Simulation summary

crystal	symmetry	system	theory	remark	result
ZnNbF6	P312	-	DFT-LDA	doubtful: a missing or small moment may come from starting with too little spin, or none	minimum optical phonon frequency ω_min at the Γ point (imaginary modes negative) 103.7 cm-1
sodium metazirconate (Na2ZrO3)	Cmmm	-	GGA-PBEsol	doubtful: two programs disagree under PBEsol	minimum optical phonon frequency ω_min at the Γ point (imaginary modes negative) -47.53 cm-1
In3Ga2P2Sb3	R3m	on the lattice of In3Al2P2Sb3	MACE-MPA-0+D3(BJ) (machine-learned potential)	-	minimum optical phonon frequency ω_min at the Γ point (imaginary modes negative) 19.73 cm-1
PtPbBiO6	P312	-1.2% biaxial strain in the (0001) plane	SevenNet-0 (machine-learned potential)	-	minimum optical phonon frequency ω_min at the Γ point (imaginary modes negative) 59.38 cm-1
strontium hexafluorotitanate (SrTiF6)	R-3m	-	GGA-PBEsol	-	minimum optical phonon frequency ω_min at the Γ point (imaginary modes negative) -49.87 cm-1
HfSc3In4	I4/mmm	-	GGA-PBEsol	-	minimum optical phonon frequency ω_min at the Γ point (imaginary modes negative) 61.00 cm-1
LiAgAl2Te4	I-4	-	HSE	-	minimum optical phonon frequency ω_min at the Γ point (imaginary modes negative) 42.17 cm-1
Sc4YAl3N8	R3m	-	PET-MAD-S 1.6 (machine-learned potential)	-	minimum optical phonon frequency ω_min at the Γ point (imaginary modes negative) 79.49 cm-1; lattice thermal conductivity (κxx + κyy + κzz)/3 at 300 K 8.353 W m-1 K-1; κL (⊥ c, 300 K) 8.478 W m-1 K-1; lattice thermal conductivity parallel to c (300 K) 8.103 W m-1 K-1; isotropic average of the lattice thermal conductivity tensor at 300 K in the absence of isotopic disorder 8.354 W m-1 K-1
rock-salt InN	Fm-3m	-3% uniaxial strain along [110]	SevenNet-l3i5 (machine-learned potential)	-	minimum optical phonon frequency ω_min at the Γ point (imaginary modes negative) 207.6 cm-1
ZrNbN2	P4/mmm	[110]–[001] shear strain: +2.25%	SevenNet-0 (machine-learned potential)	-	minimum optical phonon frequency ω_min at the Γ point (imaginary modes negative) -214.0 cm-1
HfWCu4	F-43m	-	GGA-PBEsol	-	minimum optical phonon frequency ω_min at the Γ point (imaginary modes negative) 101.8 cm-1
La2ScAg	P4mm	-	HSE	-	minimum optical phonon frequency ω_min at the Γ point (imaginary modes negative) 54.24 cm-1
Pt2CuB	P-3m1	-	SevenNet-0 (machine-learned potential)	doubtful: it relaxed to a cell whose proportions differ from the given one's by over 8%	minimum optical phonon frequency ω_min at the Γ point (imaginary modes negative) 110.6 cm-1
TiAuAl	Immm	-	GGA-PBEsol	-	minimum optical phonon frequency ω_min at the Γ point (imaginary modes negative) 78.07 cm-1; electron-phonon coupling parameter 0.518; electron mean free path λ (300 K) 3.241 nm
ZnPSeS2	C2/m	-	HSE06+D3	-	minimum optical phonon frequency ω_min at the Γ point (imaginary modes negative) 52.51 cm-1
InAu5Al	P4/mmm	-	PET-OMat-S (machine-learned potential)	-	minimum optical phonon frequency ω_min at the Γ point (imaginary modes negative) 40.76 cm-1
BeCd3TeS3	R3m	-	PBEsol+D3	-	minimum optical phonon frequency ω_min at the Γ point (imaginary modes negative) 42.92 cm-1
Zr4SiGe	Imma	-	PET-OMat-S (machine-learned potential)	-	minimum optical phonon frequency ω_min at the Γ point (imaginary modes negative) 68.75 cm-1
spinel nickel germanate	-	biaxial ε∥ = -2%, (001) plane	r²SCAN	-	minimum optical phonon frequency ω_min at the Γ point (imaginary modes negative) 164.5 cm-1
Al3GaP2As2	Amm2	under uniaxial strain of +0.8% in the [100] direction	r²SCAN+D3(BJ)	-	minimum optical phonon frequency ω_min at the Γ point (imaginary modes negative) 80.92 cm-1; ε∞ (isotropic average) 8.339; n∞ (orientational average) 2.888
SnSiC	Imm2	-	HSE	-	minimum optical phonon frequency ω_min at the Γ point (imaginary modes negative) 91.68 cm-1
Mg2CaI6	C2/m	-	rVV10	-	minimum optical phonon frequency ω_min at the Γ point (imaginary modes negative) 35.32 cm-1
wurtzite BeTe	P63mc	at 2 GPa	PET-OMat-S (machine-learned potential)	-	minimum optical phonon frequency ω_min at the Γ point (imaginary modes negative) 62.26 cm-1; lattice thermal conductivity (κxx + κyy + κzz)/3 at 300 K 68.64 W m-1 K-1; κL (⊥ c, 300 K) 70.22 W m-1 K-1; lattice thermal conductivity parallel to c (300 K) 65.48 W m-1 K-1; isotropic average of the lattice thermal conductivity tensor at 300 K in the absence of isotopic disorder 124.8 W m-1 K-1
lead diselenide (PbSe2)	I4/mcm	pressurized to 1 GPa	GFN1-xTB (tight binding)	-	minimum optical phonon frequency ω_min at the Γ point (imaginary modes negative) 33.47 cm-1
VMnFeSn	F-43m	-	HISS	-	minimum optical phonon frequency ω_min at the Γ point (imaginary modes negative) 175.4 cm-1
Ga5AlP2As4	R3	-	HSE	-	minimum optical phonon frequency ω_min at the Γ point (imaginary modes negative) 68.82 cm-1
BaPdCuGa	R3m	biaxial ε∥ = -3%, (0001) plane	PET-OMAD-S (machine-learned potential)	-	minimum optical phonon frequency ω_min at the Γ point (imaginary modes negative) 52.83 cm-1
Ti3Pt	Pm-3n	ε_biax = +2% in the (111) plane, all other strains zero	r²SCAN	-	minimum optical phonon frequency ω_min at the Γ point (imaginary modes negative) 107.8 cm-1
Cd3Zn3S2Te4	Cm	biaxial ε∥ = +1%, (001) plane	HSE	-	minimum optical phonon frequency ω_min at the Γ point (imaginary modes negative) 27.97 cm-1
B3N2As	I-4m2	-	r²SCAN	-	minimum optical phonon frequency ω_min at the Γ point (imaginary modes negative) 274.1 cm-1; lattice thermal conductivity (κxx + κyy + κzz)/3 at 300 K 100.2 W m-1 K-1; κL (⊥ c, 300 K) 120.4 W m-1 K-1; isotropic average of the lattice thermal conductivity tensor at 300 K in the absence of isotopic disorder 104.1 W m-1 K-1
silver gallium telluride (AgGaTe2)	R3m	constrained to the AgInTe2 lattice	PET-OMat-S (machine-learned potential)	-	minimum optical phonon frequency ω_min at the Γ point (imaginary modes negative) 35.76 cm-1
L12 TiCo3	-	ε_biax = +1.5% in the (001) plane, all other strains zero	MACE-MPA-0 (machine-learned potential)	-	minimum optical phonon frequency ω_min at the Γ point (imaginary modes negative) 145.3 cm-1